Within r2SCAN+rVV10, Hf$_{0.5}$Zr$_{0.5}$O$_2$:Ga (12.5 cat%) in the monoclinic P21/c phase with compensating V_O on 3.12% of sites (clamped to the polar phase's (111) plane at +2% biaxial strain, in its own lowest orientation, one quasi-random Hf14Zr14Ga4O62 cell) (remark: not checked against measurements) is found to have a pseudocubic short-axis length of 4.917 Å, a b$_{pc}$ (a$_{pc}$ ≤ b$_{pc}$ ≤ c$_{pc}$) of 5.128 Å and a longest cell edge in the pseudocubic setting of 5.311 Å.
Within ωB97M-V/SMD//B3LYP-D4, the second intermediate in the aqueous cleavage of the Si-N bond of Si(OSiH3)2(OH)-NHSiH3 (a cluster model of silicon oxynitride) by water (helped by H3PO4) (3 further explicit waters, etchant at 1 mol/L, associative path; at this point: adduct) is found to have a Si(central)–N(leaving) Wiberg index of 0.39, an intrinsic atomic orbital (IAO) charge on the Si center of 1.84 e and an IAO partial charge of the leaving nitrogen atom of -0.93 e.
The reaction HfCl4 → HfCl4* (between the inhibitors) at a full inhibitor layer of trimethoxy(propyl)silane (bound by Si(nPr)(OMe)3 → SiC5H13O2* + CH2O* + ½ H2; 2.0 per nm²) on Mo(110) (clean surface) (1.54 nm² cell) was studied in rev-vdW-DF2//r2SCAN+rVV10 (remark: not checked against measurements; the inhibitors move aside, over an unknown barrier; the top may be a constrained point on the way into the layer), where its TS energy relative to separated reactants equals 0.13 eV and its activation barrier relative to the adsorbed state equals 0.56 eV.
The reaction Si-H* + SiH3Me → Si-SiH2Me* + H2 (SiH3Me = methylsilane) on H/Si$_{0.5}$Ge$_{0.5}$(100)-(2×1) (two H per dimer, one on each atom) (1.22 nm² cell, gas at 10 Pa) was studied in transition-state theory on r2SCAN+rVV10 (remark: this method missed its lab check on sticking probabilities; one random arrangement of the alloy; other bonds change too; with estimated vibrations), where its log10(A / s⁻¹) for the reaction from the adsorbed state at 250 °C equals 11.8 and its log10 of the rate constant from the adsorbed state in s⁻¹ at 250 °C equals -9.3.
Within r2SCAN + spin-orbit coupling, tetragonal Pd$_5$ZnP (P4/mmm) (r2SCAN structure) is found to have a ρ₀λ product along a (constant mean free path approximation) of 17.7 ×10⁻¹⁶ Ω m², a resistivity–mean free path product for transport along c, constant-λ approximation of 12.2 ×10⁻¹⁶ Ω m² and a ρ$_{0λ}$ from the directionally averaged conductivity in the constant-mean-free-path approximation of 15.4 ×10⁻¹⁶ Ω m².
Within RPBE//rev-vdW-DF2, CFO* dissociation to CO* + F* at the (110) surface of tungsten (remark: not checked against measurements) is found to have a reaction energy E$_{rxn}$, non-interacting separate adsorbates of -1.25 eV.
The reaction [C2H2O2]H* + RuO4 → [C2H2O2]ORuO2(OH)* at a full inhibitor layer of acetic acid (bound by AcOH + NH2* → C2H3O2* + NH3; 4.3 per nm²), less one molecule per cell, on a-Si$_3$N$_4$ with 4.3 NH$_2$/nm² and 4.3 NH/nm² (1.16 nm² cell, gas at 10 Pa) was studied in transition-state theory on HSE06-D3(BJ)//r2SCAN+rVV10 (remark: not checked against measurements; its edge-sharing tetrahedra may be unusually reactive; its electronic state is in doubt; one patch of a glass that a learned potential made; the slab has a lower form; with estimated vibrations), where its activation energy for reaction out of the adsorbed state from the Arrhenius equation at 250 °C equals 1.19 eV, its log10 of the rate constant from the adsorbed state in s⁻¹ at 250 °C equals 0.4, its log10 of the reverse rate constant in s⁻¹ at 250 °C equals -9.7 and its log10 of the reactive sticking probability at 250 °C equals -10.1.
an antiparallel stack of one upper HfSe$_2$ layer and one lower GaSe layer with the AbbA BaC stacking pattern (sites lettered from the bottom, anions in capitals, strained to a common lattice) was studied in LDA (remark: not checked against measurements), where its vdW gap d$_{vdW}$ (atomic plane to atomic plane) equals 3.099 Å, its dipole potential step (upper vacuum relative to lower vacuum) equals -22.0 mV, its rigid-layer shear (C) mode frequency equals 10.3 cm-1 and its out-of-plane rigid-layer mode frequency equals 26.7 cm-1.
cubic Ni$_2$ZrSn (Fm$\bar{3}$m) (r2SCAN structure) was studied in r2SCAN + spin-orbit coupling, where its average Fermi velocity equals 4.44 ×10⁵ m/s.
one Rh atom on free-standing monolayer 1H-NbS2 with two S vacancies, one in each face and as close as they can be was studied in RPBE on rev-vdW-DF2 geometries (remark: not checked against measurements), where its penetration barrier through the sheet from the landing site equals 1.76 eV.
a vacant S site near the amorphous SiO$_2$/monolayer MoS$_2$ interface (1.5 Å into the monolayer MoS2 from interface 1, total charge 0, reaction: the S vacancy + H2 → 2 H on its cations) was studied in r2SCAN+rVV10 + transition-state theory with a kT/h prefactor (remark: one path at one site in one model; a lower spin state wasn't relaxed; not checked against measurements), where its log₁₀ of the forward reaction rate (s⁻¹) including zero-point energy at 125 °C equals 2.5, its log₁₀ of the forward reaction rate (s⁻¹) including zero-point energy at 400 °C equals 7.0, its decadic logarithm of the ZPVE-corrected rate constant of the reverse reaction in s⁻¹ at 125 °C equals 1.2 and its decadic logarithm of the ZPVE-corrected rate constant of the reverse reaction in s⁻¹ at 400 °C equals 6.2.
$\mathrm{Cr_{i}}$ in rutile TiO$_2$ was studied in r2SCAN with HSE06 band edges (remark: a lower state may be missing; such peaks were too low in GaN), where its peak emission energy E$_{em}$ for electron capture at charge +4 (if radiative) equals 1.41 eV.
Ru(Me-amd)2(CO)2 adsorbed on Ru(0001) precovered with 5.0 O per nm² (1.59 nm² cell, Me-amd: N,N'-dimethylacetamidinate) was studied in rev-vdW-DF2, where its shortest bond from adsorbate Ru to surface Ru equals 2.73 Å, its shortest N–Ru bond length between adsorbate and surface equals 2.15 Å, its shortest C–Ru bond length between adsorbate and surface equals 2.04 Å, its shortest O–Ru bond length between adsorbate and surface equals 2.17 Å, its max. Ru-N bond length (adsorbate) equals 2.25 Å and its max. C-N bond length (adsorbate) equals 1.48 Å.
a-ZrO$_2$/a-SiO$_2$ interface with a nearby oxygen vacancy (1.2 Å into the amorphous ZrO2 from interface 1, total charge 0, reaction: the O vacancy + H2 → 2 H on its cations) was studied in r2SCAN+rVV10 (remark: one path at one site in one model; the bonds that change differ from those named; the H2 is bound to the site; may include a change elsewhere in the stack; not checked against measurements), where its ΔE‡ (forward) equals 0.07 eV, its reverse activation energy equals 1.64 eV and its energy change of the reaction (products minus reactants) equals -1.57 eV.
Within PBEsol, monoclinic (P21/c) HfO$_2$ with La on 6.25% and Al on 6.25% of cation sites and compensating vacancies on 3.12% of O sites (stress-free, one quasi-random Hf28La2Al2O62 cell) (remark: linear only in small fields) is found to have a mean static relative permittivity at constant strain of 20.3, a lowest principal static κ at fixed strain of 17.6, an intermediate principal static dielectric constant at constant strain of 19.9 and a maximum principal value of the clamped static dielectric tensor (constant strain) of 23.4.
$\mathrm{Ru_{i}}$ in monoclinic HfO$_2$ (net spin 2 μB at charge +4 and 1 μB at charge +3) was studied in HSE06 (remark: an unsure charge correction; such energies were too low in their lab check), where its vertical PL energy, conduction band electron captured by the defect at q = +4 equals 3.81 eV and its vertical photoionization energy for electron emission from charge state +3 equals 5.69 eV.
a BaTiO$_3$(001) thin-film capacitor (polar tetragonal P4mm phase) with Ru-terminated RuAl(001) electrodes at zero bias (short circuit) (16 cation planes thick, ending in TiO2 below and BaO above, CsCl-type RuAl strained to fit the film, abrupt single-domain model, polarized away from the top interface) was studied in TASK on r2SCAN+rVV10 geometries (remark: the same calculation in HSE06 missed its lab check; the electrode is strained by up to 5.9%; carriers spilled into the film in r2SCAN+rVV10, so barriers and fields reflect a pinned band edge, not the interface), where its Φ$_n$ (P pointing away from the interface) equals -0.10 eV, its Φ$_n$ (P pointing toward the interface) equals -0.01 eV, its hole SBH at the interface on the tail side of the polarization vector equals 2.72 eV and its p-type Schottky barrier with polarisation pointing towards the interface equals 2.63 eV.
gadolinium-doped wurtzite GaN (8.33% of cation sites) ((0001) film at +3% biaxial strain, one quasi-random Ga44Gd4N48 cell) was studied in PBEsol (remark: not checked against measurements), where its static dielectric constant perpendicular to c at fixed strain equals 11.92 and its κ$_{33}$ (static, fixed strain) equals 13.13.
Within HSE06 on r2SCAN geometries, an O atom (bonded to 1 Ga and 2 Zn at 1.80 to 1.96 Å) in low-density a-InGaZnO$_4$ model with ρ = 4.75 g·cm⁻³ (defect-free, quenched sample 2) (remark: such values missed their lab check; a learned potential made the glass) is found to have a ¹⁷O NMR quadrupolar coupling parameter C_Q of 4.59 MHz.
Within r²SCAN, an O atom (bonded to 3 In and 1 Zn; 3.44 Å from the defect) at interstitial H (charge +1; as a hydroxyl; nearest metals Zn at 2.2 Å, In at 2.6 Å, In at 2.7 Å, In at 2.8 Å and In at 2.9 Å) in a-In–Ga–Zn–O with cation ratio In:Ga:Zn = 10:1:1 (remark: not checked against measurements; a learned potential made the glass; without the cell's charged background, about 0.2 eV higher per unit of positive charge; with the core hole its sign may differ) is found to have an initial-state O 1s core-level binding energy shift relative to the O average in the defect-free film of 0.08 eV and an initial-state oxygen 1s core-electron binding energy minus that of the same atom without the defect of 0.22 eV.
Within HISS, fluorine substituting for oxygen in amorphous gallium zinc oxide with Ga:Zn = 1:5 (at an O site originally bonded to Ga at 1.84 Å, Zn at 1.96 Å, Zn at 2.06 Å, Zn at 2.15 Å, Fermi level at the conduction band minimum, against ½F2 and ½O2) (remark: a learned potential made the glass; not checked against measurements; one site in one model) is found to have a formation energy in charge state +1 of 0.11 eV.
Within r2SCAN+rVV10 with HSE06 band edges + a hydrogenic model with r2SCAN's band mass, $\mathrm{As_{Te}}$ in cubic ZnTe (F$\bar{4}$3m) (remark: spin-orbit coupling matters here, and is left out; this method missed its lab check) is found to have a (0/-1) level relative to the valence band maximum of 0.07 eV and a (0/-1) level's depth below the conduction band minimum of 2.25 eV. Experimentally, ZnTe (F-43m) has a defect level above the valence band of 79 meV (for As, acceptor).
Within ωB97M-V//r2SCAN+rVV10, the reaction HexSH → C6H13S* + H* (by S-H scission; HexSH = hexanethiol) on amorphous Al$_2$O$_3$ with 7.2 OH/nm² (1.11 nm² cell) (remark: r2SCAN+rVV10 missed its lab check on barriers; crowded by its periodic images; one patch of a glass that a learned potential made; the slab has a lower form) is found to have an activation barrier relative to the adsorbed state of 0.94 eV.
$\mathrm{V_{N}}$ in wurtzite AlN (P6$_3$mc) (charge -2, spin 1/2, about Cs symmetry, nucleus: Al with 3 N at 1.93 to 1.96 Å, 2.74 Å from the atom with the most spin) was studied in r2SCAN on HSE06 geometries (remark: rough, as it's sensitive to the k-mesh; the isotropic part lacks core polarization), where its ²⁷Al Fermi contact coupling A$_{iso}$ equals 73.1 MHz and its axial hyperfine coupling constant b of ²⁷Al with A∥ = a + 2b equals -8.42 MHz.
One impact of a neutral 50 eV Ar atom on Si(100)-(2×1):Cl with one Cl per dimer Si atom (incident at 75° from the normal, on a line that passes 0.97 Å from Cl 1.9 Å above the top and 0.70 Å from Cl 1.9 Å above the top, slab at 0 K, at the moment of the greatest force on the projectile) was studied in RPBE on r2SCAN geometries (remark: not checked against measurements; one trajectory, not a mean), where its potential energy U, with U = 0 for the slab at rest and the projectile infinitely far away equals 6.52 eV.
the gas-phase DEA reaction GeCl(OH)$_3$ + e⁻ → Ge(OH)$_3$⁻ + Cl was studied in r2SCAN-D4//ωB97X-D3(BJ) (remark: not checked against measurements), where its thermodynamic threshold (T = 0 K) equals 1.68 eV.
gaseous AsH2(OSiMe3) was studied in PBE0-D3(BJ), where its As-H bond distance, center to ligand equals 1.533 Å, its As-O bond distance, center to ligand equals 1.780 Å, its IAO partial charge of the central As atom equals 0.52 e and its Bader charge of the central As atom equals 1.20 e.
Within r²SCAN, an In atom (neighbours O at 2.10, 2.12, 2.13 and 2.20 Å; nearest metal Ga at 3.13 Å; 2.39 Å from the defect) at an O vacancy (charge +1; the missing O was bonded to 2 In and 1 Ga; nearest metals Ga at 2.0 Å, In at 2.3 Å, In at 2.4 Å, Ga at 2.9 Å and In at 3.5 Å) in a-In-Ga-O (cation ratio In:Ga = 3:1) (remark: not checked against measurements; a learned potential made the glass; it may ionize in a larger cell; this method's Ga and In couplings were 30 to 70% too small in two measured radicals; the isotropic part lacks core polarization; this form is never the stable one in HSE06) is found to have an isotropic hyperfine constant A$_{iso}$ of ¹¹⁵In of 481 MHz, a principal hyperfine parameter A$_{ii}$ of ¹¹⁵In (smallest in magnitude) of 472 MHz, an intermediate-magnitude principal value of the ¹¹⁵In hyperfine tensor of 474 MHz and a principal value of A(¹¹⁵In) with the largest magnitude of 498 MHz.
Within r²SCAN, polar orthorhombic (Pca21) Hf$_{0.5}$Zr$_{0.5}$O$_2$ with Al on 6.25% of the cation sites and compensating vacancies on 1.56% of the O sites ((001) film at -3% biaxial strain, one quasi-random Hf15Zr15Al2O63 cell, single domain, axis 1 the long one and 3 along the polarization as counted from fluorite) (remark: not checked against measurements) is found to have an e33 piezoelectric coefficient of -0.14 C/m², an e31 piezoelectric coefficient of -0.59 C/m², an e32 piezoelectric coefficient of -1.58 C/m², an e15 piezoelectric coefficient of -0.02 C/m² and an e24 piezoelectric coefficient of 1.01 C/m².
Within HSE06, $\mathrm{Hg_{Si}}$ in 4H-SiC (P6$_3$mc) (in its lowest form at each charge) (remark: not checked against measurements) is found to have a (0/-1) charge transition level above the VBM at -1.5% hydrostatic volume change of 1.172 eV, a (0/-1) charge transition level above the VBM at +1.5% hydrostatic volume change of 1.147 eV, a Fermi level above E$_V$ at which the stable charge state changes between 0 and -1, with -2% biaxial strain in the (001) plane of 1.195 eV, a Fermi level above E$_V$ at which the stable charge state changes between 0 and -1, with +2% biaxial strain in the (001) plane of 0.955 eV, a (0/-1) charge transition level above the VBM at -1% strain under uniaxial stress along [100], most favorable defect orientation of 1.083 eV and a (0/-1) charge transition level above the VBM at +1% strain under uniaxial stress along [100], most favorable defect orientation of 1.063 eV.
Within r²SCAN, the Σ11 (554)/(-1-18)[1-10] asymmetric tilt grain boundary in bcc Nb is found to have a maximum interstitial hole radius (hole center to nearest nucleus) of 2.12 Å.
a two-atom system of uncharged Nb and Au in free space (lowest electronic state found, relative to the separate atoms) was studied in scalar-relativistic r2SCAN (remark: not checked against measurements), where its V(r = 1.4 Å) equals 40.13 eV, its V(r = 1.5 Å) equals 25.12 eV, its V(r = 1.6 Å) equals 15.35 eV, its V(r = 1.8 Å) equals 4.612 eV, its V(r = 2 Å) equals -0.104 eV and its V(r = 2.2 Å) equals -2.066 eV.